DFT results

| Compound | Symmetry | Method | V/N [Å^3/atom] |
|---|---|---|---|
| LiScAgGa | I-4m2 | PBEsol | 16 |